## InGaZnO4 in the amorphous state, O atom (bonded to 2 In, 1 Ga and 1 Zn; 3.65 Å from the defect) at an O vacancy with one H 2.3 Å away (charge -1; as H on metal; the missing O was bonded to 1 In and 2 Ga; the metals nearest to the vacant site are Ga at 1.5 Å, Zn at 1.6 Å, Zn at 2.3 Å, Ga at 2.5 Å and Ga at 3.0 Å)
HSE06 on r2SCAN geometries results
remark: such values missed their lab check; a learned potential made the glass; metals trap two of the electrons, and in HSE06 such forms are almost never as stable as charge +1
nuclear quadrupole coupling constant C_Q of ¹⁷O: -1.26 MHz

## Ta2N [P-3m1, #164], isolated [0001] nanowire with a diameter of 1.02 nm, made, 30 atoms per repeat, as Ta20N10, 300 K, current along the wire, by projection on atomic spheres
r²SCAN results
remark: magnetic here, unlike the bulk, perhaps spuriously; functionals differ widely on its moments
G_undercoordinated/G_total (ballistic): 65.0 %

## reaction AlH3* + CuI* → AlH3I* + Cu* on Al/Cu-terminated θ-CuAl2(101)
RPBE//rev-vdW-DF2 results
remark: this method puts whole depositions too far uphill
energy of reaction with all species adsorbed separately: 0.19 eV

## HfO2 [Pca2_1, #29], (N_O–Al_Hf) defect complex, charge -1, spin 1/2, on the O site with 3 Hf at a mean 2.10 Å, about C1 symmetry, nucleus: O with 3 Hf at 2.02 to 2.10 Å, 2.9 Å from the atom with the most spin
r2SCAN on HSE06 geometries results
remark: the electron may be partly the host's own; in a test radical the isotropic part was over 25% off the all-electron value
isotropic hyperfine interaction with the oxygen-17 nucleus: -8.16 MHz
A_dip(¹⁷O) (A∥ = A_iso + 2A_dip): -2.98 MHz

## the reaction CH3CH(CH3)OH* → CH3CH(CH2)OH* + H* on Mo(110) precovered with 10.7 O per nm², 1.12 nm² cell
r2SCAN+rVV10//rev-vdW-DF2 results
remark: the same calculation in rev-vdW-DF2 missed its lab check on clean surfaces' barriers; the layer has a lower arrangement that the search missed; the barrier may be too high, as the path starts above the reactants' lowest state
barrier height from the adsorbed reactant to the transition state: 1.47 eV
ΔEa,app (covered − clean), with gas-phase reference states: 0.45 eV

## diamond-cubic Ge, (O_i–N_Ge) defect complex, at the measured lattice, charge -1, C1 symmetry, atom: the defect's N, with 3 Ge as neighbours
r²SCAN results
maximum eigenvalue of the atom's 3×3 on-site Hessian block (all other atoms frozen): 21.3 eV/Å²
on-site force constant along the intermediate principal axis (all other atoms fixed): 15.9 eV/Å²
self-force constant along the softest principal axis with the rest of the lattice frozen: 2.11 eV/Å²

## pristine Co(0001), ordered monolayer of the alcohol C10H5F17O (R-OH → RO* + ½ H2, R = 1H,1H,2H,2H-perfluorodecyl)
r2SCAN+rVV10 on rev-vdW-DF2 geometries results
remark: this kind of calculation missed its lab check
optimal packing density among 2.72, 3.17 and 3.81 (lowest energy per molecule): 3.81 molecules/nm²

## Mg3CdTe4 [P-43m], interstitial As, an ordered alloy
DD-RSH-CAM results
remark: a lower state may be missing; spin-orbit coupling matters here, and is left out; this method missed its lab check
transition level ε(+1/-1) measured from the VBM: 1.72 eV
transition level ε(+1/-1) measured down from the CBM: 1.64 eV

## α-cristobalite SiO2(101) with a single-silanol density of 4.9 nm⁻², band of the Si-O stretch of OH bonded to Hf and Si (one mode per cell) at the reacting site after the step O-HfBr3* + NH3 → O-HfBr2(NH2)* + HBr (earlier: HfBr4 binds at O-H and loses Br as HBr), 1.6 nm² cell
HSE06-D3(BJ) results
remark: such values missed their lab check in r2SCAN+rVV10; the product may have lower forms
harmonic frequency: 839 cm⁻¹

## 4H-SiC [P6_3mc, #186], Cr_i center, 4H polytype, charge +1, 1 unpaired electron
HSE results
shortest Cr–Si distance around Cr (×3): 2.11 Å
harmonic chromium–silicon stretch constant for the 3 closest silicon atoms: 14.7 eV/Å²
shortest Cr–C distance around Cr (×3): 2.13 Å
harmonic chromium–carbon stretch constant for the 3 closest carbon atoms: 9.5 eV/Å²
Cr–C distance (4th to 6th nearest C atoms): 2.25 Å
k_stretch(Cr–C) for the 4th–6th nearest C: 4.7 eV/Å²

## HfSiO4 [I41/amd], Co on Hf's site, in its lowest form at each charge
DD-r2SCAN results
remark: not checked against measurements
transition level ε(-1/-2) measured from the VBM: 3.21 eV
pressure coefficient of ε(-1/-2) − EV: 41 meV/GPa
pressure coefficient of EC − ε(-1/-2): -17 meV/GPa

## cubic Y2O3 [Ia-3, #206], (Zr_Y–F_O) defect complex, charge -1, spin 1/2, on the Y site with 6 O at a mean 2.28 Å, about C1 symmetry, nucleus: O with 4 Y at 2.23 to 2.28 Å, 4.06 Å from the atom with the most spin
PBEsol on HSE06 geometries results
isotropic hyperfine interaction with the oxygen-17 nucleus: -11.9 MHz
A_dip(¹⁷O) (A∥ = A_iso + 2A_dip): -2.83 MHz
¹⁷O quadrupole coupling constant: -0.82 MHz
Voronoi atomic spin population ρ: 0.056 electrons

## intermediate of the gas-phase ligand exchange Sc(Me-amd)Cp2 + AlCl3 → ScCp2Cl + Al(Me-amd)Cl2, singlet, with both the old and the new bonds; Me-amd: N,N'-dimethylacetamidinate
ωB97X-D3(BJ) results
distance between the Sc and N atoms whose bond is broken in the reaction: 2.27 Å
Sc-N Mayer bond order (bond broken by the reaction): 0.48
distance between the Al and Cl atoms whose bond is broken in the reaction: 2.20 Å
Al-Cl Mayer bond order (bond broken by the reaction): 0.77
Sc–Cl distance (bond formed in the reaction): 2.61 Å
Sc-Cl MBO (bond formed on reaction): 0.53

## Si(100)-(2×1) with two Cl atoms per dimer, one at each end, Ti atom (in I3Ti; bonded to 3 I, and to Cl of the surface) of reacted TiI4 (split into ClI3Ti (with Cl from the slab, with no bond to the surface) and I (on Si)), coverage 0.85 per nm²
r2SCAN ΔSCF on r2SCAN+rVV10 geometries results
remark: its lab check passed, but had no case like this; its calibration, in a metal, may not carry over; other products may be lower; less sure, as electrons probably drifted into a level that the hole pulls down; less sure for a transition metal in a compound
EB(Ti 2p3/2) (adsorbate-free surface E_vac = 0, calibrated to one experimental line): 462.49 eV

## oxygen vacancy near the a-HfO2/a-Al2O3 interface, 1.9 Å into the amorphous Al2O3 from interface 1
TASK results
remark: one site in one model; a metastable level in HSE06; the same calculation in HSE06 missed its lab check
trap energy ET − EV for the +1/0 transition, with respect to the a-HfO2 valence band: 3.27 eV

## Al2O3(0001) (α phase, bare surface), band of the umbrella of CH3 bonded to N (3 modes per cell) at the reacting site after the step SiMe2(NMe2)2 → SiMe2(NMe2)* + NMe2*, 1.4 nm² cell
GGA-PBEsol results
remark: such values missed their lab check in r2SCAN+rVV10; other bonds also changed, which the equation doesn't show; the product may have lower forms
harmonic vibrational frequency (intensity-weighted average): 1367 cm⁻¹

## carbon-doped 2H-WSe2 (P63/mmc) at a doping level of 6.7×10²⁰ atoms/cm³ (2.08% Se-site substitution), bulk layered crystal, periodic array of neutral dopants, at the undoped r2SCAN+rVV10 lattice, site symmetry 3m
r2SCAN+rVV10 results
remark: not checked against measurements
interatomic distance from C averaged over its first nearest neighbors (1NN): 2.027 Å
off-centre displacement of carbon: 0.83 Å
average bond length of the replaced host atom before doping: 2.533 Å

## gas-phase reaction WCl5 + cyclo[OSiH2OSiH2OSiH2OSiH2] → W(OSiH2OSiH2OSiH2OSiH2Cl)Cl4, second reactant: a molecular model of a siloxane ring of four Si; surface modeled: silica
ωB97M-V//ωB97X-D3(BJ) results
remark: not checked against measurements; the new group bends back onto the metal, which a surface may not allow; strong spin-orbit coupling is left out
heat of reaction ΔH at 298 K: -68.9 kJ/mol
molar Gibbs energy change on reaction at 100 °C and a pressure of 1 bar: 4.4 kJ/mol
molar Gibbs energy change on reaction at 200 °C and a pressure of 1 bar: 23.2 kJ/mol
molar Gibbs energy change on reaction at 300 °C and a pressure of 1 bar: 41.6 kJ/mol
molar Gibbs energy change on reaction at 400 °C and a pressure of 1 bar: 59.7 kJ/mol

## m-HfO2(010) between Pt(111) electrodes, added C atom (bonded to 3 Pt at 1.98 to 2.06 Å and 2 Hf at 2.38 to 2.66 Å; 1.3 Å outside the electrode's outer plane) at C on O's site (1.3 Å outside the electrode's outer plane) in a stack
r2SCAN ΔSCF results
remark: atoms' shifts narrowly missed their lab check; one small model of the interface; atoms move off their sites; the oxide's binding energies are probably too high
C 1s BE (vs. EF, calibrated to one measured line): 283.64 eV

## SnO2 in the amorphous state, one Ar atom, at one cell's lowest site, centred 2.3 Å from the nearest atom of the undisturbed glass, closest contact Ar to O 2.60 Å
PBE0-D3(BJ) on r2SCAN+rVV10 geometries results
remark: not checked against measurements; a learned potential made the glass
binding energy of the dissolved species in the host (free gas as zero, negative if bound): 1.14 eV

## sinoite (Si2N2O), (H_i–Al_Si) defect complex, in its lowest form at each charge
HSE results
remark: the pair may not be bound; not checked against measurements
relaxation volume ΔV_rel of the -2 charge state, Fermi energy at the valence band edge: 12.3 Å^3
relaxation volume (charge state -2, electron reservoir at the CBM): -6.2 Å^3
strain derivative of the defect formation energy, dE_f/dε, for biaxial tension in the (001) plane, q = -2, EF at the VBM: -151 meV/%
formation energy change per unit tensile strain under [100] uniaxial stress, q = -2, EF at the valence band maximum: -101 meV/%

## wurtzite AlN, (Li_Al–Be_Al) defect complex, in its lowest form at each charge
HSE results
remark: the spin is unsure; not checked against measurements
formation energy change ΔE_form of the defect in charge state 0 for a -1.5% hydrostatic change in cell volume: -2 meV
formation energy change ΔE_form of the defect in charge state 0 for a +1.5% hydrostatic change in cell volume: -12 meV
strain-induced shift in formation energy under -2% in-plane biaxial strain on (001), charge state q = 0: -48 meV
strain-induced shift in formation energy under +2% in-plane biaxial strain on (001), charge state q = 0: -89 meV
E_form(ε = -1%) − E_form(ε = 0), uniaxial σ ∥ [100], q = 0, lowest-energy orientation: -11 meV
E_form(ε = +1%) − E_form(ε = 0), uniaxial σ ∥ [100], q = 0, lowest-energy orientation: -19 meV

## GaAs(110), with one OH on each top Ga and one H on each top As, reaction O-H* + Hf(NMe2)4 → O-Hf(NMe2)3* + HNMe2 (first ligand exchange), 1.35 nm² cell
rev-vdW-DF2//r2SCAN+rVV10 results
remark: not checked against measurements; a more strongly bound state lies off this path
energy of adsorption before reaction, with negative values for bound states: -1.06 eV

## Ru(0001) with a quarter monolayer of atomic oxygen adsorbed at hcp hollows in a (2×2) arrangement, C atom (bonded to 3 H and N) of intact adsorbed HNEtMe, coverage 0.99 per nm²
r2SCAN ΔSCF on r2SCAN+rVV10 geometries results
remark: its lab check passed, but had no case like this
C 1s core-level binding energy relative to EF (calibrated against one experimental peak): 285.42 eV

## RhSi [Pnma, #62], migration of the sulfur interstitial, on the way S takes a site of Si and pushes that atom out, in the fastest direction, along [010]
RPBE + harmonic transition-state theory on rescaled r2SCAN geometries and vibrations results
remark: not checked against measurements; most of the impurity would be trapped at vacancies, so a measured diffusivity would be lower
log₁₀[D(100 °C)/(m² s⁻¹)]: -20.9
log₁₀[D(400 °C)/(m² s⁻¹)]: -14.2
log₁₀[D(800 °C)/(m² s⁻¹)]: -11.1
diffusion Ea (local Arrhenius slope, 400 °C): 1.12 eV
log10 of the diffusion pre-exponential factor D0 (m²/s) at 400 °C: -5.8

## pristine (110) facet of rutile-phase GeO2, etch step Br2(g) → Br (on 1 Ge) + Br (on 1 O) (Br2 breaking its Br-Br bond), 1.07 nm² cell
RPBE//r2SCAN+rVV10 results
remark: not checked against measurements; sensitive to the slab's thickness
energy change on adsorption of the intact reactant (negative if bound): 0.09 eV
product energy relative to the separated reactants: 0.70 eV

## wurtzite CdS (P63mc) with an I-for-S substitution level of 2.78%, 5.5×10²⁰ per cm³, periodic array of neutral dopants, at the undoped r2SCAN+rVV10 lattice, no spin-orbit coupling
TASK on r2SCAN geometries results
remark: the same calculation in HSE06 missed its lab check
Fermi level position above the VBM: 3.564 eV
energy upshift ΔE of the fundamental absorption edge: 0.924 eV
electron optical effective mass: 0.397 mₑ
bare plasma energy: 1.39 eV

## zinc-blende InP [F-43m], Sb on In's site, net spin 0 μB at charge +2 and 1 μB at charge +1
HSE results
remark: from an extrapolated curve; such barriers missed their lab check, and real ones can be far lower
ΔEb for electron capture, q = +2 (classical, from potential energy curves along the configuration coordinate): 0.05 eV

## HfZrO4 [Pc], Ga on Hf's site next to a vacancy of O, on the O site with 2 Hf + 1 Zr neighbours at a mean 2.11 Å, net spin 1 μB at charge -2 and 0 μB at charge -3
DD-r2SCAN results
remark: it has rearranged away from the named sites; the host also self-traps holes; such values missed their lab check
spectral width of the emission at T = 0 K (h⁺ capture, initial q = -3): 0.46 eV

## (001) BaTiO3/BaZrO3 perovskite SL, 1 and 1 cation planes in turn, stress-free, space group Amm2, pseudocubic axes a ≤ b, single domain at 0 K and fixed strain
r2SCAN+rVV10 with PBEsol's Born charges and ε∞ results
remark: this method missed its lab check; the cell is polar, so this may be a frozen ferroelectric's response
average static dielectric constant: 38.1
static εr normal to the layers: 54.1
a-axis static dielectric constant: 30.2
static relative permittivity along the b axis: 30.2
static permittivity parallel to the c axis: 54.1

## β-Si3N4 [P6_3/m, #176], (Mg_Si–C_Si) defect complex, charge -1, spin 1/2, about C1 symmetry, nucleus: Si with 4 N at 1.68 to 1.75 Å, 3.25 Å from the atom with the most spin
HSE results
Voronoi atomic spin population ρ: 0.003 electrons
integrated s spin density inside the atomic PAW sphere: -0.001 electrons
spin-up minus spin-down p occupation in the atom's PAW sphere: -0.001 electrons
d-orbital spin population in the atom's PAW sphere: 0.004 electrons

## amorphous oxide with a metal composition of In:Ga:Zn = 1:3:6, O atom (neighbours Ga at 1.86 Å (which has 4 O), Ga at 1.89 Å (4 O), In at 2.17 Å (7 O); 3.36 Å from the defect) at an O vacancy (charge +2; the missing O was bonded to 1 Ga and 2 Zn; nearest metals Zn at 2.3 Å, Zn at 2.4 Å, Zn at 2.9 Å, Ga at 3.0 Å and Ga at 3.1 Å)
r2SCAN ΔSCF results
remark: not checked against measurements; a learned potential made the glass; includes a lasting rearrangement of the glass; without the cell's charged background, about 0.2 eV higher per unit of positive charge
O 1s core-level binding energy shift relative to the O average in the defect-free film: 0.59 eV